Calculated properties

rock-salt lead(II) selenide in Fm-3m, cubic by optB88-vdW → mass density 7.97 g/cm^3 [expt.: density = 8.275 g/cm³ (clausthalite, calculated from X-ray cell)]
CuAgSe2 in P-4m2, tetragonal by DFT-r2SCAN → mass density 6.01 g/cm^3, energy relative to the most stable decomposition products 77 meV/atom, E_coh per atom 3.03 eV atom⁻¹, density of states at the Fermi energy 0.65 per eV per atom
Co2ThSi2 in I4/mmm, tetragonal by DFT-r2SCAN → mass density 8.62 g/cm^3, energy relative to the most stable decomposition products -110 meV/atom, E_coh per atom 5.69 eV atom⁻¹, density of states at the Fermi energy 0.52 per eV per atom
CsSc(SO4)2 in P-3 by r²SCAN+rVV10 → mass density 3.25 g/cm^3, energy relative to the most stable decomposition products -39 meV/atom, E_coh per atom 5.10 eV atom⁻¹ [expt.: CsSc(SO4)2 (trigonal, anhydrous alum type, P321): density = 3.065 g/cm³ (293 K, pycnometry)]
hieratite (potassium silicofluoride) by DFT-r2SCAN → mass density 2.82 g/cm^3, E_coh per atom 4.71 eV atom⁻¹ [expt.: density = 2.66 g/cm³ (cubic)]
WSeBr4 in P-1, triclinic by r²SCAN+rVV10 → mass density 5.47 g/cm^3, energy relative to the most stable decomposition products 6 meV/atom, E_coh per atom 3.36 eV atom⁻¹
WTaCsO6 in Ima2, orthorhombic by DFT-r2SCAN → mass density 7.00 g/cm^3, energy relative to the most stable decomposition products -42 meV/atom, E_coh per atom 6.47 eV atom⁻¹
PbMgC2O6 in R-3, rhombohedral by DFT-r2SCAN → mass density 5.02 g/cm^3, energy relative to the most stable decomposition products -2 meV/atom, E_coh per atom 5.53 eV atom⁻¹
Hg5As2I4 in Cc, monoclinic by r²SCAN+rVV10 → mass density 7.23 g/cm^3, energy relative to the most stable decomposition products 15 meV/atom, E_coh per atom 1.64 eV atom⁻¹
Ga2Ca2O2Se3 in P-3m1, trigonal by r²SCAN+rVV10 → mass density 4.35 g/cm^3, energy relative to the most stable decomposition products 66 meV/atom, E_coh per atom 4.58 eV atom⁻¹
ThYP2 in Pmmn, orthorhombic by DFT-r2SCAN → mass density 6.58 g/cm^3, E_coh per atom 6.02 eV atom⁻¹, density of states at the Fermi energy 0.339 per eV per atom
CdPtSc in Cmcm, orthorhombic by DFT-PBEsol → mass density 10.61 g/cm^3, density of states at the Fermi energy 0.63 per eV per atom
BaP2O5F2 in C2 by DFT (LDA) → mass density 4.03 g/cm^3
KLiSiF6 in P312 by r²SCAN+rVV10 → mass density 2.62 g/cm^3, energy relative to the most stable decomposition products 21 meV/atom, E_coh per atom 4.83 eV atom⁻¹
ScTa2C3 in P-3m1 by DFT-r2SCAN → mass density 10.67 g/cm^3, energy relative to the most stable decomposition products 21 meV/atom, E_coh per atom 7.94 eV atom⁻¹, density of states at the Fermi energy 0.24 per eV per atom
rock-salt caesium hydride in Fm-3m, cubic by DFT-r2SCAN → mass density 3.42 g/cm^3, E_coh per atom 1.77 eV atom⁻¹ [expt.: density = 3.42 g/cm³ (cubic, 298 K), cohesive energy = 82 kcal/mol, or 1.78 eV per atom (atomization energy per formula unit)]
BiCsP2Se6 in Pc, monoclinic by DFT-r2SCAN → mass density 4.46 g/cm^3, energy relative to the most stable decomposition products 46 meV/atom, E_coh per atom 2.96 eV atom⁻¹
HfPb in Fm-3m by r²SCAN+rVV10 → mass density 12.72 g/cm^3, E_coh per atom 4.84 eV atom⁻¹, density of states at the Fermi energy 0.237 per eV per atom
V3K5F20 in P-1, triclinic by r²SCAN+rVV10 → mass density 2.94 g/cm^3, E_coh per atom 4.40 eV atom⁻¹
CuTeS in P213 by DFT-r2SCAN → mass density 6.13 g/cm^3, energy relative to the most stable decomposition products 141 meV/atom, E_coh per atom 3.09 eV atom⁻¹, density of states at the Fermi energy 0.68 per eV per atom
Cd2CaLi in Fm-3m, cubic by DFT-r2SCAN → mass density 4.73 g/cm^3, E_coh per atom 1.69 eV atom⁻¹, density of states at the Fermi energy 0.569 per eV per atom
HgTl2Br4 in Pbam, orthorhombic by r²SCAN+rVV10 → mass density 6.70 g/cm^3, energy relative to the most stable decomposition products 32 meV/atom, E_coh per atom 2.39 eV atom⁻¹
TlLi2CsCl4 in P-4m2, tetragonal by r²SCAN+rVV10 → mass density 4.03 g/cm^3, energy relative to the most stable decomposition products 39 meV/atom, E_coh per atom 3.37 eV atom⁻¹
Co6MgSc4Ge6 in Im-3m, cubic by DFT-r2SCAN → mass density 6.46 g/cm^3, energy relative to the most stable decomposition products 54 meV/atom, E_coh per atom 4.58 eV atom⁻¹, density of states at the Fermi energy 0.31 per eV per atom
YOI in P4/nmm by vdW-DF3-opt2 → mass density 5.49 g/cm^3, energy relative to the most stable decomposition products -116 meV/atom
Pd2NaSi2 in I4/mmm, tetragonal by DFT-r2SCAN → mass density 5.72 g/cm^3, E_coh per atom 4.21 eV atom⁻¹, density of states at the Fermi energy 0.38 per eV per atom
HgSeO2F in P-1, triclinic by r²SCAN+rVV10 → mass density 6.14 g/cm^3, energy relative to the most stable decomposition products 29 meV/atom, E_coh per atom 2.98 eV atom⁻¹
Re3Zr3Si2B in P-62m, hexagonal by DFT-PBEsol → mass density 11.11 g/cm^3, density of states at the Fermi energy 0.58 per eV per atom
ordered LiMg0.5Cd0.5 in Fm-3m, cubic by DFT-r2SCAN → mass density 3.39 g/cm^3, energy relative to the most stable decomposition products 13 meV/atom, E_coh per atom 1.65 eV atom⁻¹, density of states at the Fermi energy 0.33 per eV per atom
Na2CdSe2 in I-42d by r²SCAN+rVV10 → mass density 4.12 g/cm^3, E_coh per atom 2.84 eV atom⁻¹
AgCs3O in P6_3/mmc, hexagonal by DFT-r2SCAN → mass density 4.27 g/cm^3, energy relative to the most stable decomposition products 28 meV/atom, E_coh per atom 2.23 eV atom⁻¹
Zr2LiPTe2 in R-3m, rhombohedral by DFT-r2SCAN → mass density 5.83 g/cm^3, energy relative to the most stable decomposition products -55 meV/atom, E_coh per atom 4.81 eV atom⁻¹, density of states at the Fermi energy 0.28 per eV per atom